PET-MAD-S 1.6+D3(BJ) (machine-learned potential) predicts that orthorhombic AlBN2 (Pmn21) (biaxially strained by -1.5% in the (001) plane) has a ΔE vs. the undeformed cell of 6.914 meV atom⁻¹ and an average of the two in-plane principal stresses (tension taken as positive) of -9.528 GPa.
PET-OMat-S (machine-learned potential) predicts that monoclinic CsKAg2ZrS4 (P2) (biaxially strained by +2.4% in the (010) plane) has a ΔE vs. the undeformed cell of 4.531 meV atom⁻¹ and an average of the two in-plane principal stresses (tension taken as positive) of 0.996 GPa.
PET-MAD-S 1.6 (machine-learned potential) gives kesterite Cu2ZnSnSe4 (I-4) (+2% biaxial strain in the (001) plane, other dimensions held) a ΔE vs. the undeformed cell of 7.120 meV atom⁻¹ and an average of the two in-plane principal stresses (tension taken as positive) of 2.358 GPa.
PBEsol predicts that orthorhombic ordered In0.8Ga0.2As0.2Sb0.8 (Imm2) ((001) in-plane biaxial strain of +2.4%, no out-of-plane cell relaxation) has a ΔE vs. the undeformed cell of 11.14 meV atom⁻¹ and an average of the two in-plane principal stresses (tension taken as positive) of 2.195 GPa.